DFT results

formula, system, functional, remark, E_B(Ti 2p3/2) − E_B(substrate Ti 2p3/2) [eV]
pristine TiN (100) facet, "surface Ti atom (bonded to 5 N, and to N of the adsorbate; 0.2 Å below the adsorbate-free surface's top heavy atom) beside reacted trisilylamine (rearranged), 0.86 nm⁻² coverage", RPBE ΔSCF on r2SCAN+rVV10 geometries, "its lab check passed, but had no case like this; other products may be lower", -0.13
bare C54-TiSi2(001), "surface Ti atom (bonded to 8 Si, and to F of the adsorbate; 0.1 Å above the adsorbate-free surface's top heavy atom; one of 3 alike) beside reacted ClF3 (split into Cl (on Ti) and 3 × F (on Ti)), coverage 0.64 per nm²", RPBE ΔSCF on r2SCAN+rVV10 geometries, "its lab check passed, but had no case like this; the thin slab distorts; the surface is metastable, as it has a lower form; other products may be lower", 1.12